We ran PBEsol on Cs2NaInCl6 (Fm-3m) and found that its νH is 0.267, its longitudinal sound velocity vl (polycrystalline) is 3.290 km s⁻¹, its polycrystalline transverse sound velocity is 1.855 km s⁻¹ and its elastic Debye temperature θD is 200.5 K.